| formula | symmetry | case | theory | remark | result |
|---|---|---|---|---|---|
| gadolinium-doped Hf0.5Zr0.5O2 in the polar Pca2_1 phase, Gd on 6.25% of cation sites with compensating V_O on 1.56% of O sites | - | (111) film, biaxial strain ε = +1%, one quasi-random cation arrangement in a Hf15Zr15Gd2O63 cell | r2SCAN+rVV10 | - | mean Bader charge on Gd atoms 2.20 e; mean Bader charge on Hf atoms 2.73 e; mean Bader charge on Zr atoms 2.69 e; mean Bader charge on O atoms -1.36 e |
| third transition state in the aqueous cleavage of the Si-H bond of Si-H on the dimer of a nine-atom cage cut from Si(100) and capped with H (a cluster model of silicon) by OH⁻ | - | 3 further explicit waters, etchant at 1 mol/L, associative path; at this point: H transfer | B3LYP-D4/C-PCM | - | Si–H(leaving group) distance 3.366 Å; magnitude of the imaginary vibrational frequency 1071 1/cm |
| monoclinic HfO2 | - | cobalt interstitial, M_tot = 1 μ_B at q = +2, M_tot = 2 μ_B at q = +1 | r2SCAN meta-GGA | a lower electronic state was found; such energies were too low in their lab check | vertical transition energy for radiative electron capture, initial charge state +2 1.06 eV; optical ionization energy (vertical) for electron detrapping from charge +1 3.42 eV |
| breakdown of CH3CH(CH3)NC(CH3)NC(CH)CH3 already adsorbed on Al/Ni-terminated NiAl(110) into CH3CH(CH3)NCCH3* and CH3C(CH)N* | - | - | harmonic transition-state theory on r2SCAN+rVV10//rev-vdW-DF2 | the same calculation in rev-vdW-DF2 missed its lab check on barriers | base-10 logarithm of the forward reaction rate constant in s⁻¹ at 200 °C 2.7; base-10 logarithm of the forward reaction rate constant in s⁻¹ at 300 °C 4.5; base-10 logarithm of the forward reaction rate constant in s⁻¹ at 400 °C 5.8; log10 kb (s⁻¹ per site, unit coverages) at 300 °C 4.4 |
| Ir | Fm-3m | cleavage on the (111) plane, cut between atomic planes 2.22 Å apart | r2SCAN meta-GGA | - | decohesion stress at 0.15 Å opening without atomic relaxation 27.5 GPa; decohesion stress at 0.3 Å opening without atomic relaxation 39.9 GPa; decohesion stress at 0.45 Å opening without atomic relaxation 42.8 GPa; decohesion stress at 0.6 Å opening without atomic relaxation 40.4 GPa; decohesion stress at 0.8 Å opening without atomic relaxation 33.7 GPa; decohesion stress at 1.05 Å opening without atomic relaxation 24.9 GPa |
| shorted PbTiO3-based FeCAP (P4mm phase, (001) orientation) with V(001) electrodes | - | 16 cation planes thick, ending in TiO2 below and PbO above, bcc V strained to fit the film, abrupt single-domain model | r2SCAN+rVV10 | not checked against measurements; the electrode is strained by up to 7.9%; carriers spilled into the film in r2SCAN+rVV10, so barriers and fields reflect a pinned band edge, not the interface | top-electrode voltage at which both polarization states are equally stable (to first order) 0.02 V |
| α-quartz SiO2 | P3221, trigonal | defect pair of an oxygen vacancy and an oxygen vacancy, charge -1, spin 1/2, about C2 symmetry, nucleus: O with 2 Si at 1.61 to 1.67 Å, 3.61 Å from the atom with the most spin, mean of 2 alike | HSE06 hybrid DFT | - | oxygen-17 hyperfine interaction tensor eigenvalue closest to zero -5.17 MHz; oxygen-17 hyperfine interaction tensor eigenvalue with the middle absolute value -5.26 MHz; oxygen-17 hyperfine interaction tensor eigenvalue farthest from zero -7.93 MHz; core-polarisation term of the isotropic ¹⁷O HFCC 0.36 MHz |
| gas-phase ion-pair formation e⁻ + ZnMe(OH) → Zn(OH)⁻ + CH3⁺ + e⁻ | - | - | B2GP-PLYP-D3(BJ)//ωB97X-D3(BJ) | not checked against measurements | Eth (thermochemical, 0 K) 11.43 eV |